First-principles data

Q: What does DFT (r2SCAN) give for CaZn2F6 [P-31m]?
A: The size of the Zn NMR quadrupolar coupling C_Q is 3.20 MHz, the Zn NQR frequency ν_NQR (highest line) is 0.961 MHz, the EFG V_zz (F) is -6.10 ×10²¹ V/m² and the F-site field-gradient asymmetry parameter is 0.10.

Q: What does r2SCAN+rVV10 give for SnH4 [C2/c]?
A: The calculated E_g (direct) is 5.49 eV and the calculated SOC-corrected band gap is 5.10 eV.

Q: What does r2SCAN+rVV10 give for InTe [C2/m]?
A: The EFG V_zz (In) is -12.5 ×10²¹ V/m², the In-site field-gradient asymmetry parameter is 0.29, the size of the In NMR quadrupolar coupling C_Q is 233 MHz, the In NQR frequency ν_NQR (highest line) is 38.5 MHz, the EFG V_zz (Te) is -12.8 ×10²¹ V/m² and the Te-site field-gradient asymmetry parameter is 0.54.

Q: What does DFT (r2SCAN) give for Mg6Ag2Al [Immm]?
A: The abs. cross section per particle volume (small sphere in water, 400–700 nm) is 8.0 μm²/μm³ and the abs. cross section per particle volume (small sphere in water, 700–1350 nm) is 1.9 μm²/μm³.

Q: What does r2SCAN+rVV10 shifted to the HSE06 gap give for Rb2KBi2Cl9 [P321]?
A: The photon energy at which the direct absorption coefficient reaches 1 μm⁻¹ is 4.13 eV, the calculated E_onset − E_g is 0.04 eV, the photon energy at which the direct absorption coefficient reaches 10 μm⁻¹ is 4.35 eV, the linear absorption coefficient (direct transitions, 589 nm) is 0.00 per μm and the theoretical maximum power conversion efficiency of a 0.5 μm thick solar cell from direct absorption is 0.0 %.

Q: What does DFT (r2SCAN) give for HfZr6In5 [P2/m] (remark: metallic, and in good metals electrons carry most of the heat)?
A: The K/μ is 2.46, the longitudinal sound velocity is 4.36 km s⁻¹, the transverse speed of sound is 2.24 km s⁻¹, the v_m is 2.50 km s⁻¹, the T_Debye is 266 K and the lower limit of lattice thermal conductivity is 0.62 W/(m K).

Q: What does r2SCAN+rVV10 give for C10H15Cl2N3Zn [P-1]?
A: The N 2p orbital occupancy per atom is 3.5, the nitrogen 2p band centre (filled states only, valence band top at zero) is -4.38 eV, the H 1s orbital occupancy per atom is 0.7, the hydrogen 1s band centre (filled states only, valence band top at zero) is -5.45 eV, the Zn 3d orbital occupancy per atom is 10 and the zinc 3d band centre (filled states only, valence band top at zero) is -4.79 eV.

Q: What does DFT (r2SCAN) give for Na3Y3(BO3)4 [P6_3mc]?
A: The electron band mass is 0.81 m_e.

Task: estimate the r2SCAN+rVV10 result for BiCl3 [Pnma].
Answer: Bi 6s orbital occupancy per atom 2.0, bismuth 6s band centre (filled states only, valence band top at zero) -8.84 eV, Bi 6p orbital occupancy per atom 1.8, Cl 3p orbital occupancy per atom 5.4 and chlorine 3p band centre (filled states only, valence band top at zero) -1.44 eV

Task: estimate the r2SCAN+rVV10 result for Tl2CuHgBr6 [C2/m].
Answer: m_h* (∥ c) 1.9 m_e, hole eff. mass (b direction) 3.3 m_e and m_h* normal to the bc plane 19 m_e

Task: estimate the DFT (r2SCAN) result for BiMnS2Br [C2/m].
Answer: m_h* (∥ a) 0.65 m_e, hole eff. mass (b direction) 0.77 m_e and m_h* (∥ c) 4.0 m_e

Task: estimate the DFT (r2SCAN) result for SrPdGa3 [I4mm].
Answer: abs. cross section per particle volume (small sphere in water, 400–700 nm) 25 μm²/μm³ and abs. cross section per particle volume (small sphere in water, 700–1350 nm) 3.4 μm²/μm³

Q: What does DFT (r2SCAN) give for LaPd4In2Sn [R-3m]?
A: The In 5s orbital occupancy per atom is 1.2, the occupied In 5s band center relative to the Fermi level is -5.91 eV, the In 5p orbital occupancy per atom is 2.0, the occupied In 5p band center relative to the Fermi level is -2.91 eV, the Sn 5s orbital occupancy per atom is 1.3 and the occupied Sn 5s band center relative to the Fermi level is -8.11 eV.

Task: estimate the DFT (r2SCAN) result for Ag2Co2US6 [C2/m].
Answer: saturation magnetic polarisation J_s 0.12 T and DOS spin polarization at E_F 100 %

Q: What does r2SCAN+rVV10 give for Gd2GePo [R-3m]?
A: The formation enthalpy is -1.21 eV/atom.

Task: estimate the DFT (r2SCAN) result for LaPtCu [P6_3/mmc].
Answer: DOS(E_F) (with SOC) 0.59 per eV per atom and spin-orbit-corrected cohesive energy E_coh 5.09 eV/atom